DFT results

- tetragonal Ag4Pd5Pt in P4/mmm: MACE-MPA-0 (machine-learned potential) Hill shear modulus 42.85 GPa, VRH Young's modulus 115.0 GPa, elastic modulus C11 195.5 GPa, elastic modulus C12 57.58 GPa, elastic modulus C13 108.0 GPa, elastic modulus C33 153.7 GPa
- BaIPb, neutral I vacancy in a sheet, simulation box of 24 atoms: HSEsol (remark: doubtful) net magnetic moment of the simulation cell (spin only) 1 μB
- monoclinic Al5CoCu4 in C2/m, (010)-oriented surface, thickness t = 4.0 Å: HISS calculated band-gap energy 0.00 eV
- cubic AgIrScZr in F-43m, neutral Zr-on-Ag antisite defect, 32-site supercell, all Δμ = 0 relative to the elemental phases: DFT-PBEsol defect formation energy 0.47 eV
- hexagonal InPdSr in P-62m, (10-10)-oriented surface, thickness t = 6.5 Å: PET-MAD-S 1.6 (machine-learned potential) surface formation energy 0.83 J/m^2
- orthorhombic AgAl in Pmmn, (001)-oriented surface, thickness t = 4.7 Å: DFT-r2SCAN average nearest-neighbor distance 2.636 Å, slab thickness between the outermost nuclei 3.466 Å, shortest interatomic distance d_min 2.636 Å
- cubic AgAuInY in F-43m: r2SCAN+rVV10 V/N 20.6 A^3/atom
- tetragonal BiSbTi2Zr2 in I4mm: HLE17 calculated band-gap energy 0.00 eV
- trigonal Co8MoNbTa2 in P3m1, neutral Co vacancy (site 3 of 4), 36-site supercell, all Δμ = 0 relative to the elemental phases: DFT-r2SCAN defect formation energy 2.23 eV
- monoclinic PdPt3Te8 in C2/m, neutral Pd-on-Te antisite defect (site 3 of 3), simulation box of 36 atoms: DFT-PBEsol (remark: doubtful: the cell, or its vacuum, may be too small for this result) density of states within about 0.4 eV of the Fermi energy 0.386 states/eV per atom
- PdNi2InSb in P3m1, (11-20) surface, 6.3 Å film: HSE12s density of states within about 0.2 eV of the Fermi energy 0.405 states/eV per atom
- Sc2Se in P63/mmc: PET-OMat-S (machine-learned potential) enthalpy of formation -1.00 eV per atom
- trigonal F6GaInSn in P3: DFT (LDA) calculated largest energy gap near the Fermi level 2.909 eV, calculated HOMO-LUMO gap 2.909 eV
- tetragonal Co5Fe2Ir in I4/mmm, neutral Fe vacancy, simulation box of 32 atoms: DFT-r2SCAN average outward breathing displacement of the defect's nearest neighbours -0.028 Å, displacement d_max of the most displaced host atom 0.092 Å
- cubic GaIr7 in Fm-3m: DFT-PBEsol Poisson's ratio (Voigt–Reuss–Hill average) 0.269
- Ba3Nb4O12 in Im-3m: HSE12 (remark: doubtful: the k-mesh, or the interpolation on it, may be too coarse) density of states within about 0.4 eV of the Fermi energy 0.145 states/eV per atom
- Zr3Co2PtAl3 in P-62m: DFT-PBEsol calculated band-gap energy 0.00 eV
- ST12 Ge, substitutional Cr (site 1 of 2), site fraction 1/48: DFT-r2SCAN net magnetic moment of the simulation cell (spin only) 2 μB, max. atomic spin moment ms 3.141 μB
- cubic CTi2: HISS density of states within about 0.4 eV of the Fermi energy 0.353 states/eV per atom
- trigonal CaPt8Y3 in P3m1, neutral Y-on-Pt antisite defect (site 4 of 4), simulation box of 36 atoms: DFT-r2SCAN density of states within about 0.4 eV of the Fermi energy 0.553 states/eV per atom
- cubic B6Tb in Pm-3m, (111)-oriented surface, thickness t = 9.4 Å: optPBE-vdW (remark: doubtful: it includes the strain energy of another functional's geometry) surface formation energy 1.55 J/m^2
- Sc3S4 in Cmmm: WC enthalpy of formation -2.21 eV per atom
- orthorhombic Ga2Zr in Cmmm: DFT-PBEsol enthalpy of formation -0.64 eV per atom
- orthorhombic Ge2IrNi3 in Pmc2_1, neutral Ge vacancy (next to 4 Ir and 5 Ni), 24-site supercell, all Δμ = 0 relative to the elemental phases: DFT-HSE06 (remark: doubtful: it includes the strain energy of another functional's geometry) defect formation energy 3.11 eV